First-principles data

* a shorted capacitor of tetragonal (P42/nmc) HfO2 (100) between RuAl(110) electrodes, 8 cation planes thick, clamped to the polar phase's lattice, pseudocubic indices, fourfold axis in the plane along the polar phase's long axis, CsCl-type RuAl strained to fit the film, abrupt single-domain model, planes counted from an interface, mean of both sides: r2SCAN+rVV10 (remark: not checked against measurements; the film's middle turned polar) Fermi-level density of states of cation layer 1 0.101 per eV per cation, Fermi-level density of states of cation layer 2 0.00585 per eV per cation, Fermi-level density of states of cation layer 3 0.00051 per eV per cation, Fermi-level density of states of cation layer 4 3.65e-05 per eV per cation
* a shorted capacitor of polar (Pca21) ZrO2 (001) between W(110) electrodes, 8 cation planes thick, bcc W strained to fit the film, abrupt single-domain model, polarization counted from cubic fluorite, with 1/2 H added for each outermost cation at its top interface, polarized away from the top interface, planes counted from the interface that the polarization points away from: r2SCAN+rVV10 (remark: not checked against measurements) Fermi-level density of states of cation layer 1 0.083 per eV per cation, Fermi-level density of states of cation layer 2 0.0046 per eV per cation, Fermi-level density of states of cation layer 3 0.00022 per eV per cation, Fermi-level density of states of cation layer 4 2e-05 per eV per cation, Fermi-level density of states of cation layer 5 5e-05 per eV per cation, Fermi-level density of states of cation layer 6 0.00060 per eV per cation
* ferroelectric o-phase (Pca21) HfO2 (001) layer between two grounded Mo (110) contacts, 8 cation planes thick, bcc Mo strained to fit the film, abrupt single-domain model, polarization counted from cubic fluorite, with 1/2 N added for each outermost cation at its top interface, polarized toward the top interface, planes counted from the interface that the polarization points away from: r2SCAN+rVV10 (remark: not checked against measurements) Fermi-level density of states of cation layer 1 0.11 per eV per cation, Fermi-level density of states of cation layer 2 0.0059 per eV per cation, Fermi-level density of states of cation layer 3 0.00033 per eV per cation, Fermi-level density of states of cation layer 4 2.4e-05 per eV per cation, Fermi-level density of states of cation layer 5 4.2e-05 per eV per cation, Fermi-level density of states of cation layer 6 0.00054 per eV per cation
* w-Al0.67Sc0.33N(0001) capacitor (Mo(110) electrodes, shorted, V = 0), 8 cation planes thick, ordered alloy with zigzag chains of the rarer cation, bcc Mo strained to fit the film, single domain, with Ti in place of the metal of the electrode's first plane at its top interface, polarized toward the top interface, planes counted from the interface that the polarization points away from: r2SCAN+rVV10 (remark: not checked against measurements; an interface reacted) Fermi-level density of states of cation layer 1 0.040 per eV per cation, Fermi-level density of states of cation layer 2 0.0045 per eV per cation, Fermi-level density of states of cation layer 3 0.00061 per eV per cation, Fermi-level density of states of cation layer 4 0.00012 per eV per cation, Fermi-level density of states of cation layer 5 0.00039 per eV per cation, Fermi-level density of states of cation layer 6 0.0027 per eV per cation
* FE Hf0.5Zr0.5O2(111) (Pca2_1) between (111)-oriented platinum plates with no voltage across them, 6 cation planes thick, ordered alloy, fcc Pt strained to fit the film, abrupt single-domain model, polarization counted from cubic fluorite, with 1/2 O added and 1/2 H added for each outermost cation at its top interface, polarized toward the top interface, planes counted from the interface that the polarization points away from: r2SCAN+rVV10 (remark: not checked against measurements; an electrode reconstructed) Fermi-level density of states of cation layer 1 0.028 per eV per cation, Fermi-level density of states of cation layer 2 0.0019 per eV per cation, Fermi-level density of states of cation layer 3 9.8e-05 per eV per cation, Fermi-level density of states of cation layer 4 8.1e-05 per eV per cation, Fermi-level density of states of cation layer 5 0.0017 per eV per cation, Fermi-level density of states of cation layer 6 0.024 per eV per cation
* wurtzite-type AlN(0001) layer contacted on both sides by grounded RhAl(110) electrodes, 8 cation planes thick, CsCl-type RhAl strained to fit the film, abrupt single-domain model, polarized from bottom to top, with one N moved from the film's outermost layer into the electrode at the bottom interface, one per 83 Å², neutral cell, planes counted from the interface that the polarization points away from: r2SCAN+rVV10 (remark: not checked against measurements; the electrode is strained by up to 6.4%; an electrode reconstructed) Fermi-level density of states of cation layer 1 0.0091 per eV per cation, Fermi-level density of states of cation layer 2 0.00095 per eV per cation, Fermi-level density of states of cation layer 3 9.5e-05 per eV per cation, Fermi-level density of states of cation layer 4 1.6e-05 per eV per cation, Fermi-level density of states of cation layer 5 4.9e-05 per eV per cation, Fermi-level density of states of cation layer 6 0.00037 per eV per cation
* wurtzite Al0.67Sc0.33N(0001) film sandwiched between Ti-terminated TiN(111) electrodes under short-circuit conditions, 8 cation planes thick, ordered alloy with zigzag chains of the rarer cation, rock-salt TiN strained to fit the film, abrupt single-domain model, with Ta in place of the metal of the electrode's first plane at its top interface, polarized away from the top interface, planes counted from the interface that the polarization points away from: r2SCAN+rVV10 (remark: not checked against measurements; the electrode is strained by up to 5.6%; an electrode reconstructed) Fermi-level density of states of cation layer 1 0.056 per eV per cation, Fermi-level density of states of cation layer 2 0.0084 per eV per cation, Fermi-level density of states of cation layer 3 0.00097 per eV per cation, Fermi-level density of states of cation layer 4 0.00015 per eV per cation, Fermi-level density of states of cation layer 5 0.00029 per eV per cation, Fermi-level density of states of cation layer 6 0.0014 per eV per cation
* ferroelectric o-phase (Pca21) Hf0.5Zr0.5O2 (111) layer between two grounded Ru (0001) contacts, 6 cation planes thick, ordered alloy, hcp Ru strained to fit the film, abrupt single-domain model, polarization counted from cubic fluorite, with Mo in place of the metal of the electrode's first plane at its top interface, polarized toward the top interface, planes counted from the interface that the polarization points away from: r2SCAN+rVV10 (remark: not checked against measurements) Fermi-level density of states of cation layer 1 0.090 per eV per cation, Fermi-level density of states of cation layer 2 0.0053 per eV per cation, Fermi-level density of states of cation layer 3 0.00029 per eV per cation, Fermi-level density of states of cation layer 4 0.00031 per eV per cation, Fermi-level density of states of cation layer 5 0.0072 per eV per cation, Fermi-level density of states of cation layer 6 0.13 per eV per cation
* (001)-oriented polar orthorhombic Hf0.5Zr0.5O2 (space group Pca2_1) between short-circuited titanium-terminated TiN(111) electrodes, 8 cation planes thick, ordered alloy, rock-salt TiN strained to fit the film, abrupt single-domain model, polarization counted from cubic fluorite, polarized from bottom to top, with one added O atom between cation planes 6 and 7 from the bottom, one per 79 Å², neutral cell, planes counted from the interface that the polarization points away from: r2SCAN+rVV10 (remark: not checked against measurements; the film became distorted at an interface) Fermi-level density of states of cation layer 1 0.23 per eV per cation, Fermi-level density of states of cation layer 2 0.013 per eV per cation, Fermi-level density of states of cation layer 3 0.0018 per eV per cation, Fermi-level density of states of cation layer 4 0.00028 per eV per cation, Fermi-level density of states of cation layer 5 0.0011 per eV per cation, Fermi-level density of states of cation layer 6 0.013 per eV per cation
* (001)-oriented ferroelectric Hf0.5Zr0.5O2 film (Pca2_1) sandwiched between short-circuited ZrN(001) electrodes, 8 cation planes thick, ordered alloy, rock-salt ZrN strained to fit the film, abrupt single-domain model, polarization counted from cubic fluorite, polarized from bottom to top, with one O moved from the film's outermost layer into the electrode at the top interface, one per 53 Å², neutral cell, planes counted from the interface that the polarization points away from: r2SCAN+rVV10 (remark: not checked against measurements) Fermi-level density of states of cation layer 1 0.034 per eV per cation, Fermi-level density of states of cation layer 2 0.0013 per eV per cation, Fermi-level density of states of cation layer 3 0.00011 per eV per cation, Fermi-level density of states of cation layer 4 2.7e-05 per eV per cation, Fermi-level density of states of cation layer 5 0.00012 per eV per cation, Fermi-level density of states of cation layer 6 0.0016 per eV per cation
* ferroelectric o-phase (Pca21) Hf0.5Zr0.5O2 (001) layer between two grounded Mo (110) contacts, 8 cation planes thick, ordered alloy, bcc Mo strained to fit the film, abrupt single-domain model, polarization counted from cubic fluorite, with Mg in place of all the outermost cations and 1 O removed for each outermost cation at its top interface, polarized away from the top interface, planes counted from the interface that the polarization points away from: r2SCAN+rVV10 (remark: not checked against measurements; the film became distorted at an interface) Fermi-level density of states of cation layer 1 0.015 per eV per cation, Fermi-level density of states of cation layer 2 0.0043 per eV per cation, Fermi-level density of states of cation layer 3 0.00043 per eV per cation, Fermi-level density of states of cation layer 4 3.4e-05 per eV per cation, Fermi-level density of states of cation layer 5 4.6e-05 per eV per cation, Fermi-level density of states of cation layer 6 0.00059 per eV per cation
* a shorted capacitor of tetragonal (P4mm) PbZr0.5Ti0.5O3 (001) between Co-ended CoAl(001) electrodes, 17 cation planes thick, ending in (Zr,Ti)O2, ordered alloy, CsCl-type CoAl strained to fit the film, abrupt single-domain model, planes counted from the interface that the polarization points away from: r2SCAN+rVV10 (remark: not checked against measurements) Fermi-level density of states of cation layer 1 0.061 per eV per cation, Fermi-level density of states of cation layer 2 0.0087 per eV per cation, Fermi-level density of states of cation layer 3 0.0030 per eV per cation, Fermi-level density of states of cation layer 4 0.00022 per eV per cation, Fermi-level density of states of cation layer 5 8.2e-05 per eV per cation, Fermi-level density of states of cation layer 6 6.5e-06 per eV per cation
* FE Hf0.5Zr0.5O2(111) (Pca2_1) between (111)-oriented iridium plates with no voltage across them, 6 cation planes thick, ordered alloy, fcc Ir strained to fit the film, abrupt single-domain model, polarization counted from cubic fluorite, with 1/2 N added for each outermost cation at its top interface, polarized away from the top interface, planes counted from the interface that the polarization points away from: r2SCAN+rVV10 (remark: not checked against measurements) Fermi-level density of states of cation layer 1 0.024 per eV per cation, Fermi-level density of states of cation layer 2 0.0013 per eV per cation, Fermi-level density of states of cation layer 3 8.8e-05 per eV per cation, Fermi-level density of states of cation layer 4 0.00015 per eV per cation, Fermi-level density of states of cation layer 5 0.0039 per eV per cation, Fermi-level density of states of cation layer 6 0.063 per eV per cation
* RuAl(110)/Pca2_1-Hf0.5Zr0.5O2(001)/RuAl(110) heterostructure under short-circuit boundary conditions, 8 cation planes thick, ordered alloy, CsCl-type RuAl strained to fit the film, abrupt single-domain model, polarization counted from cubic fluorite, with 1/2 O removed and 1/2 F added for each outermost cation at its top interface, polarized toward the top interface, planes counted from the interface that the polarization points away from: r2SCAN+rVV10 (remark: not checked against measurements) Fermi-level density of states of cation layer 1 0.065 per eV per cation, Fermi-level density of states of cation layer 2 0.0031 per eV per cation, Fermi-level density of states of cation layer 3 0.00024 per eV per cation, Fermi-level density of states of cation layer 4 1.7e-05 per eV per cation, Fermi-level density of states of cation layer 5 3.4e-05 per eV per cation, Fermi-level density of states of cation layer 6 0.00042 per eV per cation